r²SCAN + spin-orbit coupling gives ordered BiTe₀.₅S₂.₅ in Cmcm, no. 63 a hole-band spin splitting of 0.00 meV, a valence-band spin-splitting constant of 0.00 eV Å, a spin-orbit-induced spin splitting in the conduction band of 0.00 meV and a conduction band spin splitting parameter αc of 0.00 eV Å. r²SCAN + spin-orbit coupling gives clinokurchatovite (CaMgB₂O₅) a hole-band spin splitting of 0.00 meV, a valence-band spin-splitting constant of 0.00 eV Å, a spin-orbit-induced spin splitting in the conduction band of 0.00 meV and a conduction band spin splitting parameter αc of 0.00 eV Å. r²SCAN + spin-orbit coupling predicts that Ga₂TeSe₂ in Cc, no. 9 has a hole-band spin splitting of 5 meV, a valence-band spin-splitting constant of 0.18 eV Å, a spin-orbit-induced spin splitting in the conduction band of 9 meV and a conduction band spin splitting parameter αc of 0.35 eV Å. r²SCAN + spin-orbit coupling predicts that NaHCl₂ in R3̄m, no. 166 has a hole-band spin splitting of 0.00 meV, a valence-band spin-splitting constant of 0.00 eV Å, a spin-orbit-induced spin splitting in the conduction band of 0.00 meV and a conduction band spin splitting parameter αc of 0.00 eV Å. r²SCAN + spin-orbit coupling predicts that RbKZnSn in P2₁/m, no. 11 has a hole-band spin splitting of 0.00 meV, a valence-band spin-splitting constant of 0.00 eV Å, a spin-orbit-induced spin splitting in the conduction band of 0.00 meV and a conduction band spin splitting parameter αc of 0.00 eV Å. r²SCAN + spin-orbit coupling gives ordered Cs₀.₄Rb₀.₆F in C2/m, no. 12 a hole-band spin splitting of 0.00 meV, a valence-band spin-splitting constant of 0.00 eV Å, a spin-orbit-induced spin splitting in the conduction band of 0.00 meV and a conduction band spin splitting parameter αc of 0.00 eV Å. r²SCAN + spin-orbit coupling gives CaAl₂Se₄ in Cccm, no. 66 a hole-band spin splitting of 0.00 meV, a valence-band spin-splitting constant of 0.00 eV Å, a spin-orbit-induced spin splitting in the conduction band of 0.00 meV and a conduction band spin splitting parameter αc of 0.00 eV Å. r²SCAN + spin-orbit coupling gives niobium oxytrifluoride in Aem2, no. 39 a hole-band spin splitting of 0.00 meV, a spin-orbit-induced spin splitting in the conduction band of 0.00 meV and a conduction band spin splitting parameter αc of 0.11 eV Å.